Calculations on CaAg2 [Imma] with r2SCAN + SOC (remark: not checked against measurements) yield a square of the intraband plasma energy along the a axis of 34.2 eV², a b-axis Drude plasma energy squared of 22.4 eV² and a (ħω_p,c)² of 25.5 eV².